DFT results

Q: What does optB88-vdW give for ordered NbMo3.5W2.5 (space group Pm, no. 6) (remark: doubtful: it includes the strain energy of another functional's geometry)?
A: The enthalpy of mixing ΔH_mix from the R-3m end members NbMo6 and NbW6 is -5.849 meV per atom.